Simulation summary

1. Ni5Cu2Ga2 (C2/m, monoclinic): r²SCAN DOS at the Fermi level 0.64 per eV per atom
2. Zr2RhIn (P4/mmm, tetragonal): r²SCAN occupation n_4d per Zr atom 3.0, mean energy of the filled zirconium 4d states measured from the Fermi level -2.06 eV, occupation n_4d per Rh atom 8.2, mean energy of the filled rhodium 4d states measured from the Fermi level -3.05 eV, occupation n_5s per In atom 1.1, mean energy of the filled indium 5s states measured from the Fermi level -5.97 eV
3. Zr3Ru2Pt (P4/mmm, tetragonal): r²SCAN occupation n_4d per Zr atom 2.9, mean energy of the filled zirconium 4d states measured from the Fermi level -3.02 eV, occupation n_4d per Ru atom 7.4, mean energy of the filled ruthenium 4d states measured from the Fermi level -2.82 eV, occupation n_5d per Pt atom 8.9, mean energy of the filled platinum 5d states measured from the Fermi level -4.12 eV
4. Ru5Pt (P-62m, hexagonal): r²SCAN average Bader charge of Ru 0.11 e, average Bader charge of Pt -0.54 e
5. Nb2V5Mo4 (P-1, triclinic): r²SCAN volume-specific absorption cross-section σ_abs/V of a small sphere in H₂O (400–700 nm) 11 μm²/μm³, volume-specific absorption cross-section σ_abs/V of a small sphere in H₂O (700–1350 nm) 3.8 μm²/μm³
6. Y2PdCu3Ga4 (P-4m2, tetragonal): r²SCAN (remark: metallic, and in good metals electrons carry most of the heat) ratio of bulk to shear moduli (K/G) 2.84, longitudinal sound velocity 4.65 km/s, transverse sound velocity 2.27 km/s, mean acoustic wave velocity 2.55 km/s, θD 295 K, minimum lattice thermal conductivity κ_min 0.77 W/m-K
7. Na2UO3 (C2/m, monoclinic): r²SCAN+U V/N 14.4 A^3/atom
8. RbKSnSe3 (P-1, triclinic): HSE06 theoretical band gap 2.64 eV